r2SCAN gives the asymmetric 35.4° grain boundary (1 -4 1)/(-11 -4 5) (Σ27) in CsCl-type NiAl an excess volume per unit interface area of 0.37 Å, a d_min(Al-Al) of 2.53 Å, a minimum Al–Ni separation of 2.30 Å and a d_min(Ni-Ni) of 2.30 Å.